First-principles data

C8H24FeGe4N2S10 in I-4 was studied in r²SCAN+rVV10 and HSE06, where its vibrational frequency with the highest IR intensity equals 383 1/cm, its highest infrared intensity among the vibrational modes equals 1483 km/mol, its sum of infrared (IR) band intensities equals 4967 km/mol and its frequency of the highest polar LO mode equals 3176 1/cm.
Within r²SCAN+U and HSE06, MnCrAsO6 in P42nm, No. 102 is found to have a vibrational frequency with the highest IR intensity of 538 1/cm, a highest infrared intensity among the vibrational modes of 2913 km/mol, a sum of infrared (IR) band intensities of 9574 km/mol and a frequency of the highest polar LO mode of 823 1/cm.